DFT results

We ran r²SCAN+rVV10 on Ta7Mo2Sn [No. 129] and found that its net magnetic moment is 0.00 μB/atom.
When Sc5CO4 [No. 87] is calculated with DFT (r2SCAN), the net magnetic moment is 0.00 μB/atom.
When Ta2SeS2 [No. 160] is calculated with r²SCAN+rVV10, the net magnetic moment is 0.00 μB/atom.
We ran DFT (r2SCAN) on Rb4CdO3 [C2/c] and found that its net magnetic moment is 0.00 μB/atom.
We ran HSE06+D3 on monoclinic SiAs and found that its net magnetic moment is 0.00 μB/atom.
When BaV2As2 [No. 139] is calculated with DFT (r2SCAN), the net magnetic moment is 0.00 μB/atom.
When AcPtSi [P63/mmc] is calculated with DFT (r2SCAN), the net magnetic moment is 0.00 μB/atom.
We ran r²SCAN+rVV10 on AcPt2Sn [No. 51] and found that its net magnetic moment is 0.00 μB/atom.